DFT results

GGA-PBEsol gives a (110)-oriented film of Co1 Fe1 (around 8 Å in thickness) a work function of 5.0 eV.